DFT results

Task: estimate the HSE06 on r2SCAN geometries result for an O atom (bonded to 1 Ga and 3 Zn; 3.42 Å from the defect) at interstitial H (charge +1; as a hydroxyl; nearest metals Zn at 2.3 Å, Zn at 2.5 Å, Zn at 2.5 Å, In at 2.6 Å and Ga at 2.7 Å) in amorphous In-Ga-Zn oxide (In:Ga:Zn = 1:1:4) (remark: such values missed their lab check; a learned potential made the glass).
Answer: quadrupole coupling C_Q of ¹⁷O 1.97 MHz

Task: estimate the ωB97M-V/C-PCM//B3LYP-D4 result for the Si–Si bond-breaking reaction in H2O solution between the OH⁻ anion and the SiH-Si backbond of the H-saturated Si9 single-dimer cluster representing the Si(100) surface (associative attack at 1 molar etchant, with 3 more water molecules included explicitly) (remark: this method missed its lab check; the change with temperature is unreliable).
Answer: log10 of the Eyring rate per bond in s⁻¹ (80 °C, 1 mol/L of etchant) 4.6

Q: What does LDA on r2SCAN geometries give for the (111) ISF in cubic zinc telluride (space group F-43m) (biaxially stretched by 2% in the plane) (remark: not checked against measurements)?
A: The fault energy is 33.3 mJ/m².

Q: What does transition-state theory on rev-vdW-DF2//r2SCAN+rVV10 give for MoO2Br2 adsorbed on a full inhibitor layer of aniline (bound by aniline + OH* → C6H6N* + H2O; 4.5 per nm²), less one molecule per cell, on non-crystalline Al₂O₃ with 7.2 surface OH groups per square nanometer (in-plane cell area 1.11 nm², pressure of the gas 10 Pa) (remark: not checked against measurements; one patch of a glass that a learned potential made; the slab has a lower form; with estimated vibrations)?
A: The log10 of the equilibrium fractional coverage by the intact molecule, ignoring reactions (400 °C) is -10.2.

Task: estimate the DFT-r2SCAN result for the N_O defect in a-In-Ga-Zn-O with a cation ratio of In:Ga:Zn = 3:2:1 (charge +1, as N bonded to an O, with O bonded to In at 2.11 Å, In at 2.26 Å, In at 2.35 Å, and N bonded to In at 2.11 Å, In at 2.11 Å, In at 2.20 Å) (remark: a learned potential made the glass).
Answer: O-N bond length 1.546 Å, highest harmonic wavenumber of the defect's atoms, with the host held 764 cm-1, Bader charge of that O -0.93 e and Bader charge of that N -0.85 e

Task: estimate the DFT-r2SCAN result for the coincidence interface of Al(111) with Al-terminated α-Al2O3(0001) (matched at 3:1 surface cells, rotated by 30°, Al2O3 strained by 2.8% and 2.8%) (remark: this method missed its lab check; an idealized interface).
Answer: work of adhesion 0.91 J/m² and work of separation (each face keeping its interfacial atoms) 1.54 J/m²

Q: What does a collision-limit estimate on ωB97M-V//PBE0-D3(BJ) give for the gas-phase reaction SnCl2(NCMe) → SnCl2 + MeCN (NCMe: acetonitrile) (remark: not checked against measurements)?
A: The log10 of an upper bound on the high-pressure rate constant in s⁻¹ (200 °C) is 10.2, the log10 of an upper bound on the high-pressure rate constant in s⁻¹ (300 °C) is 11.4 and the log10 of an upper bound on the high-pressure rate constant in s⁻¹ (400 °C) is 12.2.

Task: estimate the HSE06 on r2SCAN geometries result for an In atom (neighbours O at 2.09, 2.14, 2.21, 2.22, 2.23 and 2.33 Å; nearest metal Zn at 3.05 Å; 3.71 Å from the defect) at interstitial H (charge 0; as H on metal; nearest metals Zn at 1.7 Å, In at 2.2 Å, Zn at 2.3 Å, Zn at 2.7 Å and In at 3.2 Å) in a-In-Zn-O (cation ratio In:Zn = 1:2) (remark: a learned potential made the glass; the structure isn't a minimum in HSE06; this method's Ga and In couplings were 30 to 70% too small in two measured radicals; the isotropic part lacks core polarization; this form is never the stable one in HSE06).
Answer: isotropic ¹¹⁵In hyperfine coupling -34.6 MHz, principal ¹¹⁵In hyperfine value (smallest in size) -34.1 MHz, principal ¹¹⁵In hyperfine value (middle in size) -34.7 MHz and principal ¹¹⁵In hyperfine value (largest in size) -34.9 MHz